At the SCAN level, CsIrS2 in P63/mmc, #194 shows an enthalpy of formation of -0.79 eV/atom. According to DFT (PBE), RbPrMnS4 in P21/c, #14 has an enthalpy of formation of -1.51 eV/atom. At the DFT (r2SCAN) level, Y3GaSe2 in C2/m, #12 shows an enthalpy of formation of -1.65 eV/atom. At the r2SCAN+D3(BJ) level, Zr3Ti2S7Se3 in P3m1 shows an enthalpy of formation of -1.63 eV/atom. According to r2SCAN+rVV10, MoSn3Se8 in P3m1, #156 has an enthalpy of formation of -0.38 eV/atom. At the DFT (PBEsol) level, SmBi2O4Cl in P4/mmm shows an enthalpy of formation of -1.96 eV/atom. According to DFT (PBEsol), AgCuSe in P63/mmc, #194 has an enthalpy of formation of 0.02 eV/atom. At the vdW-DF level, La3NbO7 in Pnma, #62 (remark: doubtful: it includes the strain energy of another functional's geometry) shows an enthalpy of formation of -3.55 eV/atom. According to DFT (PBEsol), PbTiAs2O8 in C2/m has an enthalpy of formation of -1.70 eV/atom. According to WC, Ag2In3Bi in Fmm2, #42 (remark: doubtful: it includes the strain energy of another functional's geometry) has an enthalpy of formation of -0.02 eV/atom. According to PET-OMat-S (machine-learned potential), Ta4ZnSnC2 in P-6m2, #187 has an enthalpy of formation of -0.39 eV/atom. According to SCAN+rVV10, In2Al3BN6 in R3, #146 (remark: doubtful: it includes the strain energy of another functional's geometry) has an enthalpy of formation of -1.01 eV/atom. At the BEEF-vdW level, Ni2AuAgIn4 in P2/m, #10 shows an enthalpy of formation of -0.07 eV/atom. At the vdW-DF-C09 level, Ba2CPNIBr in Pm, #6 (remark: doubtful: it includes the strain energy of another functional's geometry) shows an enthalpy of formation of -1.44 eV/atom. At the mBEEF level, CsRbCa2Bi2 in P4mm, #99 (remark: doubtful: it includes the strain energy of another functional's geometry) shows an enthalpy of formation of -0.77 eV/atom. According to SevenNet-l3i5 (machine-learned potential), InGeO3 in P-31m, #162 has an enthalpy of formation of -1.48 eV/atom. According to DFT (PBEsol), MnOs6Al5 in Cmmm, #65 has an enthalpy of formation of -0.33 eV/atom. According to PBEsol+D3(BJ), Hg2Zn2S3Te in P4mm, #99 (remark: doubtful: it includes the strain energy of another functional's geometry) has an enthalpy of formation of -0.27 eV/atom. At the rVV10 level, SnTiPt2Se8 in P2/m, #10 shows an enthalpy of formation of -0.47 eV/atom. At the r2SCAN-L level, NbCo2Pt in P4/mmm, #123 shows an enthalpy of formation of -0.32 eV/atom. According to SOGGA, La3LuRu4Sn2 in Amm2, #38 (remark: doubtful: it includes the strain energy of another functional's geometry) has an enthalpy of formation of -0.33 eV/atom. At the DFT (r2SCAN) level, SrCo2B2 in Fddd, #70 shows an enthalpy of formation of -0.20 eV/atom. At the hybrid DFT (HSE06) level, Ba3TiO5 in P-43m, #215 shows an enthalpy of formation of -3.00 eV/atom. At the DFT (PBEsol) level, MnFe3B4 in C2/m, #12 shows an enthalpy of formation of -0.49 eV/atom. According to DFT (r2SCAN), HfMo2Si2C5 in P3m1, #156 has an enthalpy of formation of 0.01 eV/atom. According to DFT (r2SCAN), HfZrSiP in P-6m2, #187 has an enthalpy of formation of -1.06 eV/atom. At the DFT (r2SCAN) level, BaLa5O8 in I-4, #82 shows an enthalpy of formation of -3.32 eV/atom. According to DFT (PBEsol), CaIrAlO6 in P-31c, #163 has an enthalpy of formation of -1.84 eV/atom. According to DFT (PBEsol), LaFeGa3 in I4mm has an enthalpy of formation of -0.39 eV/atom. According to r2SCAN+D3(BJ), TaSn3S4Te4 in Pm, #6 has an enthalpy of formation of -0.31 eV/atom. According to vdW-DF2, Ga2ScAlO6 in C2/m, #12 has an enthalpy of formation of -2.67 eV/atom. At the DFT (PBEsol) level, ordered Zr1.5Ti1.5Ir in R32, #155 shows an enthalpy of formation of -0.49 eV/atom.